DFT results

PBEsol predicts that a 2D sheet of Ga2 In1 Te3 has a conduction band minimum below the vacuum level of 3.61 eV.
optB88-vdW gives Ti3Mn4Cr (Im-3m) a magnetization M of 0.11 μB per atom.
PET-OMat-S (machine-learned potential) predicts that In1 Mg3 Zn1 (C2/m) has an atomic volume of 21.3 Å³ per atom.
PBEsol gives Ag1 Sc4 Zn1 (P4/mmm) a lowest Γ-point phonon frequency excluding acoustic modes (imaginary reported as negative) of 77.63 cm-1.
rev-vdW-DF2 gives F4 In2 Pb1 (I4/mmm) an effective mass of electrons of 0.30 m0.
HSE06 gives a (001) film of CaO2 (about 14 Å thick) an IP of 4.94 eV.
HSE06 predicts that the (001) surface plane of Co8 Ir1 (I4/mmm) (7.0 Å film) has a calculated bandgap energy of 0.00 eV.
rVV10 predicts that a 2D sheet of S6 Ti1 Zr2 (C2/m) (1 layer) has a conduction band minimum below the vacuum level of 5.71 eV.
PBEsol gives Br1 Cs1 Hg1 I2 (P2$_1$/m) (remark: without LO-TO splitting) a highest-frequency Γ mode without LO–TO splitting of 159 cm-1.
rMS-RPBEl gives Ag3 Co5 (P3m1) (remark: doubtful: it includes the strain energy of another functional's geometry) a formation enthalpy of 0.26 eV atom⁻¹.
vdW-DF-C09 predicts that In3 Sc3 Se8 Ti1 (R-3m) has a calculated gap between the highest occupied and lowest unoccupied levels of 0.000 eV.
PBEsol gives tin-site arsenic (site 2 of 2) in ordered Sn$_{0.25}$Si$_{0.75}$ (P3m1) (1 in 8) a ΔE$_{sub}$ of 0.02 eV.
SG4 predicts that germanium-site phosphorus (next to 1 Ge and 3 Si) in Ge1 Si4 Sn1 (P3m1) (1 in 6) (remark: doubtful: it includes the strain energy of another functional's geometry) has a ΔE$_{sub}$ of 0.56 eV.
PET-OMat-S (machine-learned potential) predicts that a neutral missing silicon atom in Cu3 La2 Si1 (P6$_3$/mmc) (36-atom cell, from the pure elements) has a formation energy of 2.20 eV.
MGGAC predicts that the neutral hydrogen interstitial in Hf3 S7 Te1 Zr1 (Pm) (24-atom cell) has a density of states within about 0.4 eV of the Fermi energy of 0.230 states/eV per atom.
PBEsol gives Fe1 La2 O6 Pd1 (R-3) (remark: not the ground state; without LO-TO splitting) a highest-frequency Γ mode without LO–TO splitting of 553 cm-1.